First-principles data

HSE06 (relaxed in HSE06) gives F on O's site in amorphous InGaZnO4 (at an O site originally bonded to Ga at 1.91 Å, In at 2.14 Å, In at 2.26 Å, In at 2.33 Å) (remark: a learned potential made the glass; not checked against measurements; one site in one model) a Fermi level, counted upwards from the conduction band minimum, at which the ion takes two electrons and parts into a neutral O vacancy and a distant ion (charge +1) of 0.99 eV.